Computed values

At the r²SCAN level, the (010) surface of CaRhIr [Cmcm] shows a surface energy of 1.55 J m-2.
According to PBEsol, the (101) surface of Pt9AuAs2Se6 [P1] has a surface energy of 1.06 J m-2.
According to r²SCAN, the (210) surface of Fe3Ni [P4/mmm] has a surface energy of 2.60 J m-2.
At the r²SCAN level, the (211) surface plane of Mg6SiO8 [#225] shows a surface energy of 2.25 J m-2.